Computed values

According to DFT (r2SCAN), PbGeN6Br2 (#6) (remark: doubtful: the cell and its end members may not have kept one structure) has an energy of mixing from PbN3Br and GeN3Br in the P21/m structure of 17.18 meV/atom.